oxo-transfer reaction MoO2F2 + CO → MoOF2 + CO2 in the gas phase by PBE0-D3(BJ)//ωB97X-D3(BJ) (remark: the same calculation in ωB97M-V missed its lab check on activation energies) -> enthalpic barrier at 298 K from infinitely separated reactants along the singlet reaction path 91.3 kJ mol⁻¹
Zn-doped Σ19 (116)[1-10] symmetric tilt grain boundary in bcc Mo, Mo substitutional site, 1.6 Å off the boundary plane, 1 solute/0.61 nm² by r2SCAN meta-GGA (remark: this method missed its lab check) -> ΔE_seg (bulk Mo substitutional reference, negative = exothermic segregation) -0.47 eV
cubic TiN (titanium nitride) (Fm-3m), open step (edge ∥ [11-2]) on the (111) surface (N termination), for the N atom having 5 neighbors in a 2.53 Å radius, unreconstructed one-layer steps separated by 7.4 Å terraces on vicinal (375), minimum-energy edge termination in PBEsol with chemical potentials halfway between their limits, edge atom with fewest neighbors is N with 3, 1 fewer N per repeat length than bulk and terraces account for by DFT (PBEsol) -> outward displacement from the bulk position normal to the vicinal surface -0.08 angstrom, mean signed deviation of bond lengths from their bulk values -1.9 %
gas-phase reaction HfI4 + SiH3OH → Hf(OSiH3)I3 + HI, second reactant: a molecular model of a lone silanol, in its smallest model; surface modeled: silica by r2SCAN-D4//ωB97X-D3(BJ) (remark: not checked against measurements) -> enthalpic barrier at 298 K from infinitely separated reactants along the singlet reaction path -6.3 kJ mol⁻¹
a-InGaZnO4 (low density, 4.75 g/cc), O atom (bonded to 2 Ga and 1 Zn; 2.82 Å from the defect) at an O vacancy holding one H (charge +1; as H on metal; the missing O was bonded to 2 Ga and 1 Zn; nearest metals Ga at 1.7 Å, Ga at 1.9 Å, Zn at 2.3 Å, Ga at 3.6 Å and In at 3.8 Å) by r2SCAN meta-GGA (remark: not checked against measurements; a learned potential made the glass; without the cell's charged background, about 0.2 eV higher per unit of positive charge; with the core hole its sign may differ) -> initial-state chemical shift of the O 1s binding energy from its mean in the defect-free film 0.52 eV, O 1s binding energy shift in the initial-state approximation, relative to the same atom without the defect 0.31 eV
one V atom on a free-standing 1H-WSe2 monolayer with a top-bottom Se vacancy pair at the closest possible separation by RPBE on r2SCAN+rVV10 geometries (remark: not checked against measurements) -> penetration barrier through the sheet from the landing site 1.97 eV
Mg-Zr co-doped wurtzite AlN with 16.7% Mg and 16.7% Zr on the cation sites, (0001) epitaxial film, +1% biaxial strain, alloy modeled by one Al32Mg8Zr8N48 SQS by r2SCAN meta-GGA (remark: not checked against measurements) -> c-axis longitudinal acoustic velocity with piezoelectric stiffening 8.54 km/s
β-silicon nitride, substitutional gadolinium impurity at the silicon site by HSE06 hybrid DFT (remark: not checked against measurements) -> ZPL of the conduction-band-to-defect transition (initial charge state 0) 4.64 eV, d_FC (electron capture, initial charge state 0) 1.66 eV, PL peak position for radiative electron capture by the 0 charge state 2.97 eV, 300 K emission peak width (FWHM) for capture of a CBM electron by the 0 charge state 0.87 eV